Simulation summary

At the PET-OMat-S (machine-learned potential) level, BeAg2PbSe4 (space group I-4, no. 82) shows a bulk modulus of 48 GPa. According to HISS, B3AlP2Sb2 (space group P3m1, no. 156) has a bulk modulus of 118 GPa. According to r2SCAN meta-GGA, AgIn3As2Te2 (space group P-4m2, no. 115) has a bulk modulus of 49 GPa. At the DFT (PBEsol) level, Ca3Zn3BiSb2H3 (space group R3, no. 146) shows a bulk modulus of 49 GPa. According to DFT (PBEsol), Mo3Ru5 (space group P-6m2) has a bulk modulus of 312 GPa. At the DFT (PBEsol) level, CsMgSb (space group P4/nmm) shows a bulk modulus of 19 GPa. According to DFT (PBEsol), ZrTiV4Mo6 (space group C2/m, no. 12) has a bulk modulus of 212 GPa. According to MACE-MPA-0 (machine-learned potential), Gd2Si2O7 (space group C2/m) has a bulk modulus of 134 GPa. At the MACE-MPA-0 (machine-learned potential) level, TiRu4Al3 (space group I4/mmm, no. 139) shows a bulk modulus of 198 GPa. At the MACE-MPA-0 (machine-learned potential) level, MnCu5 (space group Cmmm) shows a bulk modulus of 126 GPa. According to DFT (PBEsol), Ti6PdAs2 (space group P-62m) has a bulk modulus of 150 GPa. At the DFT (PBEsol) level, CuNiSn (space group P42/mmc, no. 131) shows a bulk modulus of 125 GPa. At the DFT (PBEsol) level, BaSrSTe (space group R3m) shows a bulk modulus of 40 GPa. According to PET-OMat-S (machine-learned potential), CaIrB (space group P-6m2, no. 187) has a bulk modulus of 98 GPa. According to DFT (PBEsol), Ta4CuAg2 (space group Cmmm) has a bulk modulus of 196 GPa. At the DFT (PBEsol) level, SrPd2SiAs (space group I4mm, no. 107) shows a bulk modulus of 102 GPa. According to DFT-LDA, Ba2TiSnSe6 (space group Fm-3m) has a bulk modulus of 59 GPa. According to MACE-MPA-0 (machine-learned potential), BaIrCuZn (space group R3m, no. 160) has a bulk modulus of 63 GPa. At the HSEsol level, V2MoAu (space group P4/mmm, no. 123) shows a bulk modulus of 231 GPa. According to HSE06 hybrid DFT, RuCuZn2 (space group Fm-3m, no. 225) has a bulk modulus of 157 GPa. According to PET-OMat-S (machine-learned potential), V6PtGa (space group Pm-3, no. 200) has a bulk modulus of 183 GPa. At the SevenNet-l3i5 (machine-learned potential) level, LiAgZnBr4 (space group I-4, no. 82) shows a bulk modulus of 12 GPa. At the SevenNet-0 (machine-learned potential) level, Ca3Cd2P4 (space group C2/m, no. 12) shows a bulk modulus of 54 GPa. According to PET-MAD-S 1.6 (machine-learned potential), Ga3In2P4Sb (space group Imm2, no. 44) has a bulk modulus of 66 GPa.